acid dissociation [TiO(C4H6O6)(H2O)4]²⁺ ⇌ [Ti(C4H5O6)(OH)2(H2O)2]⁺ + H2O + H⁺ in water, ligand, in any protonation state: L-tartrate by PBE0-D3(BJ)/SMD//B3LYP-D4 with no outer waters and a literature proton hydration energy (remark: the same calculation in ωB97M-V/SMD missed its lab check; the method's mean absolute error on like measurements is 4.1 log units) → dissociation constant (pKa, 25 °C) -6.3
deprotonation of [Cd(C2O4)(H2O)4] to [Cd(C2O4)(OH)(H2O)3]⁻ and H⁺ in aqueous solution, ligand, in any protonation state: oxalate by ωB97M-V/SMD//B3LYP-D4 with 12 explicit outer waters (remark: this method missed its lab check; the method's mean absolute error on like measurements is 1.6 log units) → dissociation constant (pKa, 25 °C) 10.2, standard Gibbs energy of reaction (ΔrG°) at 25 °C 58.5 kJ mol⁻¹
the aqueous equilibrium [Cd(HSO4)(H2O)5]⁺ ⇌ [Cd(SO4)(H2O)5] + H⁺, ligand, in any protonation state: sulfate by LC-ωPBE-D3(BJ)/SMD//B3LYP-D4 with no outer waters and a literature proton hydration energy (remark: the same calculation in ωB97M-V/SMD missed its lab check; the method's mean absolute error on like measurements is 4.1 log units) → dissociation constant (pKa, 25 °C) -0.4
deprotonation of [Ca(SO4)(H2O)7] in water to give [Ca(SO4)(OH)(H2O)5]⁻, H2O and H⁺, ligand, in any protonation state: sulfate by PBE0-D3(BJ)/SMD//B3LYP-D4 with no outer waters and a literature proton hydration energy (remark: the same calculation in ωB97M-V/SMD missed its lab check; the method's mean absolute error on like measurements is 4.1 log units) → dissociation constant (pKa, 25 °C) 15.1
acid dissociation [Au(C3H3O4)(H2O)3]²⁺ ⇌ [Au(C3H3O4)(OH)(H2O)2]⁺ + H⁺ in water, ligand, in any protonation state: malonate by DLPNO-CCSD(T)/CBS//B3LYP-D4 plus ωB97M-V/SMD solvation with no outer waters and a literature proton hydration energy (remark: the same calculation in ωB97M-V/SMD missed its lab check; the method's mean absolute error on like measurements is 4.4 log units) → dissociation constant (pKa, 25 °C) -13.0
the aqueous equilibrium [Sc(C5H7O2)(H2O)5]²⁺ ⇌ [Sc(C5H7O2)(OH)(H2O)3]⁺ + H2O + H⁺, ligand, in any protonation state: acetylacetonate by r2SCAN-D4/SMD//B3LYP-D4 with 12 explicit outer waters (remark: the same calculation in ωB97M-V/SMD missed its lab check; the method's mean absolute error on like measurements is 2.6 log units) → dissociation constant (pKa, 25 °C) -0.2
the aqueous equilibrium [Cd(C4H4O6)(H2O)5] ⇌ [Cd(C4H4O6)(OH)(H2O)2]⁻ + 2 H2O + H⁺, ligand, in any protonation state: L-tartrate by PBE0-D3(BJ)/SMD//B3LYP-D4 with no outer waters and a literature proton hydration energy (remark: the same calculation in ωB97M-V/SMD missed its lab check; the method's mean absolute error on like measurements is 4.1 log units) → dissociation constant (pKa, 25 °C) 10.6
acid dissociation [Cr(C2HO4)(H2O)4]²⁺ ⇌ [Cr(C2O4)(H2O)4]⁺ + H⁺ in water, ligand, in any protonation state: oxalate by PBE0-D3(BJ)/SMD//B3LYP-D4 with 12 explicit outer waters (remark: the same calculation in ωB97M-V/SMD missed its lab check; the method's mean absolute error on like measurements is 2.2 log units) → dissociation constant (pKa, 25 °C) -6.8
MoO2(C6H5O2)2(aq) + H2O = MoO2(C6H4O2)(C6H5O2)(H2O)⁻ + H⁺, ligand, in any protonation state: catecholate by ωB97M-V/SMD//B3LYP-D4 with no outer waters and a literature proton hydration energy (remark: this method missed its lab check; the method's mean absolute error on like measurements is 4.1 log units) → dissociation constant (pKa, 25 °C) -1.3, standard Gibbs energy of reaction (ΔrG°) at 25 °C -7.2 kJ mol⁻¹
aqueous equilibrium [Cd(C6H6O7)(H2O)3] + 2 H2O ⇌ [Cd(C6H5O7)(H2O)5]⁻ + H⁺, ligand, in any protonation state: citrate by PBE0-D3(BJ)/SMD//B3LYP-D4 with 12 explicit outer waters (remark: the same calculation in ωB97M-V/SMD missed its lab check; the method's mean absolute error on like measurements is 2.2 log units) → dissociation constant (pKa, 25 °C) 4.6
aqueous deprotonation reaction [Mn(C3H3O4)(H2O)4]⁺ → [Mn(C3H2O4)(H2O)4] + H⁺, ligand, in any protonation state: malonate by r2SCAN-D4/SMD//B3LYP-D4 with no outer waters and a literature proton hydration energy (remark: the same calculation in ωB97M-V/SMD missed its lab check; the method's mean absolute error on like measurements is 4.0 log units) → dissociation constant (pKa, 25 °C) 1.9
aqueous deprotonation reaction [Fe(C2H3O2)(H2O)5]⁺ → [Fe(C2H3O2)(OH)(H2O)4] + H⁺, ligand, in any protonation state: acetate by LC-ωPBE-D3(BJ)/SMD//B3LYP-D4 with no outer waters and a literature proton hydration energy (remark: the same calculation in ωB97M-V/SMD missed its lab check; the method's mean absolute error on like measurements is 4.1 log units) → dissociation constant (pKa, 25 °C) 11.6
solution-phase equilibrium [Y(C2O4)(H2O)7]⁺ ⇄ [Y(C2O4)(OH)(H2O)5] + H⁺ + H2O (solvent: water), ligand, in any protonation state: oxalate by ωB97M-V/C-PCM//B3LYP-D4 with no outer waters and a literature proton hydration energy (remark: the same calculation in ωB97M-V/SMD missed its lab check) → dissociation constant (pKa, 25 °C) 4.5
acid dissociation [Ni(C2H3N3)2(H2O)4]²⁺ ⇌ [Ni(C2H2N3)(C2H3N3)(H2O)4]⁺ + H⁺ in water, ligand, in any protonation state: 1,2,4-triazole by r2SCAN-D4/SMD//B3LYP-D4 with 12 explicit outer waters (remark: the same calculation in ωB97M-V/SMD missed its lab check; the method's mean absolute error on like measurements is 2.6 log units) → dissociation constant (pKa, 25 °C) 6.2
the aqueous equilibrium [Pd(C2H8N2)(H2O)2]²⁺ ⇌ [Pd(C2H8N2)(OH)(H2O)]⁺ + H⁺, ligand, in any protonation state: ethylenediamine by PBE0-D3(BJ)/SMD//B3LYP-D4 with no outer waters and a literature proton hydration energy (remark: the same calculation in ωB97M-V/SMD missed its lab check; the method's mean absolute error on like measurements is 4.1 log units) → dissociation constant (pKa, 25 °C) 5.3
acid dissociation [Co(C2H7O7P2)(H2O)4]²⁺ ⇌ [Co(C2H6O7P2)(H2O)4]⁺ + H⁺ in water, ligand, in any protonation state: 1-hydroxyethane-1,1-diphosphonate by r2SCAN-D4/SMD//B3LYP-D4 with no outer waters and a literature proton hydration energy (remark: the same calculation in ωB97M-V/SMD missed its lab check; the method's mean absolute error on like measurements is 4.0 log units) → dissociation constant (pKa, 25 °C) -9.0
aqueous deprotonation step [Fe(C2H5O7P2)(H2O)4]⁻ → [Fe(C2H4O7P2)(H2O)4]²⁻ + H⁺, ligand, in any protonation state: 1-hydroxyethane-1,1-diphosphonate by r2SCAN-D4/SMD//B3LYP-D4 with no outer waters and a literature proton hydration energy (remark: the same calculation in ωB97M-V/SMD missed its lab check; the method's mean absolute error on like measurements is 4.0 log units) → dissociation constant (pKa, 25 °C) 10.2
the aqueous equilibrium [WOF(OH)2(H2O)2] ⇌ [WOF(OH)3]⁻ + H2O + H⁺ by r2SCAN-D4/SMD//B3LYP-D4 with no outer waters and a literature proton hydration energy (remark: the same calculation in ωB97M-V/SMD missed its lab check; the method's mean absolute error on like measurements is 4.0 log units) → dissociation constant (pKa, 25 °C) 1.0
aqueous-phase process [Sc(SO4)(H2O)5]⁺ + H2O → [Sc(SO4)(OH)(H2O)5] + H⁺, ligand, in any protonation state: sulfate by DLPNO-CCSD(T)/CBS//B3LYP-D4 plus ωB97M-V/SMD solvation with no outer waters and a literature proton hydration energy (remark: the same calculation in ωB97M-V/SMD missed its lab check; the method's mean absolute error on like measurements is 4.4 log units) → dissociation constant (pKa, 25 °C) 8.7
the aqueous equilibrium [Ru(C2H7NO)(H2O)4]²⁺ + H2O ⇌ [Ru(C2H7NO)(OH)(H2O)4]⁺ + H⁺, ligand, in any protonation state: ethanolamine by r2SCAN-D4/SMD//B3LYP-D4 with no outer waters and a literature proton hydration energy (remark: the same calculation in ωB97M-V/SMD missed its lab check; the method's mean absolute error on like measurements is 4.0 log units) → dissociation constant (pKa, 25 °C) 10.0
solution-phase equilibrium [Pt(C2HO4)(H2O)3]⁺ ⇄ [Pt(C2O4)(H2O)2] + H⁺ + H2O (solvent: water), ligand, in any protonation state: oxalate by r2SCAN-D4/SMD//B3LYP-D4 with no outer waters and a literature proton hydration energy (remark: the same calculation in ωB97M-V/SMD missed its lab check; the method's mean absolute error on like measurements is 4.0 log units) → dissociation constant (pKa, 25 °C) -7.7
the aqueous equilibrium [Au(C3H3O4)(H2O)] ⇌ [Au(C3H3O4)(OH)]⁻ + H⁺, ligand, in any protonation state: malonate by LC-ωPBE-D3(BJ)/SMD//B3LYP-D4 with no outer waters and a literature proton hydration energy (remark: the same calculation in ωB97M-V/SMD missed its lab check; the method's mean absolute error on like measurements is 4.1 log units) → dissociation constant (pKa, 25 °C) 6.2
deprotonation of [Cu(CH2N5)2(H2O)3] to [Cu(CH2N5)2(OH)(H2O)2]⁻ and H⁺ in aqueous solution, ligand, in any protonation state: 5-aminotetrazolate by ωB97M-V/SMD//B3LYP-D4 with 12 explicit outer waters (remark: this method missed its lab check; the method's mean absolute error on like measurements is 1.6 log units) → dissociation constant (pKa, 25 °C) 6.9, standard Gibbs energy of reaction (ΔrG°) at 25 °C 39.6 kJ mol⁻¹
aqueous deprotonation reaction [Pt(C2H3O2)(H2O)3]⁺ → [Pt(C2H3O2)(OH)(H2O)2] + H⁺, ligand, in any protonation state: acetate by ωB97M-V/C-PCM//B3LYP-D4 with no outer waters and a literature proton hydration energy (remark: the same calculation in ωB97M-V/SMD missed its lab check) → dissociation constant (pKa, 25 °C) -0.7
aqueous equilibrium [Sr(C2H5O7P2)(H2O)7]⁻ ⇌ [Sr(C2H4O7P2)(H2O)5]²⁻ + 2 H2O + H⁺, ligand, in any protonation state: 1-hydroxyethane-1,1-diphosphonate by r2SCAN-D4/SMD//B3LYP-D4 with 12 explicit outer waters (remark: the same calculation in ωB97M-V/SMD missed its lab check; the method's mean absolute error on like measurements is 2.6 log units) → dissociation constant (pKa, 25 °C) 1.7
deprotonation of [Pb(C4H4O6)(H2O)] to [Pb(C4H3O6)(H2O)]⁻ and H⁺ in aqueous solution, ligand, in any protonation state: L-tartrate by PBE0-D3(BJ)/SMD//B3LYP-D4 with no outer waters and a literature proton hydration energy (remark: the same calculation in ωB97M-V/SMD missed its lab check; the method's mean absolute error on like measurements is 4.1 log units) → dissociation constant (pKa, 25 °C) 9.4
the aqueous equilibrium [Ge(C6H4O2)2(H2O)2] ⇌ [Ge(C6H4O2)2(OH)(H2O)]⁻ + H⁺, ligand, in any protonation state: catecholate by ωB97M-V/C-PCM//B3LYP-D4 with no outer waters and a literature proton hydration energy (remark: the same calculation in ωB97M-V/SMD missed its lab check) → dissociation constant (pKa, 25 °C) -4.0
deprotonation of [As(C4H4O6)(OH)] to [As(C4H3O6)(OH)]⁻ and H⁺ in aqueous solution, ligand, in any protonation state: L-tartrate by r2SCAN-D4/SMD//B3LYP-D4 with 12 explicit outer waters (remark: the same calculation in ωB97M-V/SMD missed its lab check; the method's mean absolute error on like measurements is 2.6 log units) → dissociation constant (pKa, 25 °C) 3.8
aqueous deprotonation reaction [Sr(HSO4)(H2O)7]⁺ → [Sr(SO4)(H2O)7] + H⁺, ligand, in any protonation state: sulfate by r2SCAN-D4/SMD//B3LYP-D4 with no outer waters and a literature proton hydration energy (remark: the same calculation in ωB97M-V/SMD missed its lab check; the method's mean absolute error on like measurements is 4.0 log units) → dissociation constant (pKa, 25 °C) 1.9
aqueous deprotonation reaction [Ca(C2HO4)(H2O)6]⁺ → [Ca(C2O4)(H2O)6] + H⁺, ligand, in any protonation state: oxalate by PBE0-D3(BJ)/SMD//B3LYP-D4 with no outer waters and a literature proton hydration energy (remark: the same calculation in ωB97M-V/SMD missed its lab check; the method's mean absolute error on like measurements is 4.1 log units) → dissociation constant (pKa, 25 °C) 4.9
B(C4H4O6)(OH)(aq) + H2O = B(C4H4O6)(OH)2⁻ + H⁺, ligand, in any protonation state: L-tartrate by PBE0-D3(BJ)/SMD//B3LYP-D4 with no outer waters and a literature proton hydration energy (remark: the same calculation in ωB97M-V/SMD missed its lab check; the method's mean absolute error on like measurements is 4.1 log units) → dissociation constant (pKa, 25 °C) 1.1
the aqueous equilibrium [Al(C2H4NO2)(H2O)4]²⁺ ⇌ [Al(C2H4NO2)(OH)(H2O)3]⁺ + H⁺, ligand, in any protonation state: glycinate by ωB97M-V/SMD//B3LYP-D4 with no outer waters and a literature proton hydration energy (remark: this method missed its lab check; the method's mean absolute error on like measurements is 4.1 log units) → dissociation constant (pKa, 25 °C) -1.6, standard Gibbs energy of reaction (ΔrG°) at 25 °C -8.9 kJ mol⁻¹